We ran MACE-MPA-0 (machine-learned potential) on AlLu2O6Sn3 [C2/m, No. 12] and found that its lowest zone-center optical phonon frequency (negative if imaginary) is 48.11 cm-1.
When Be2SSe [P-4m2, No. 115] is calculated with DFT-r2SCAN, the lowest zone-center optical phonon frequency (negative if imaginary) is 192.6 cm-1.
We ran DFT (LDA) on MoS4Zr [Pm, No. 6] and found that its lowest zone-center optical phonon frequency (negative if imaginary) is 121.5 cm-1.
When Rh4Ti [I4/mmm, No. 139] is calculated with DFT-PBEsol, the lowest zone-center optical phonon frequency (negative if imaginary) is 73.29 cm-1.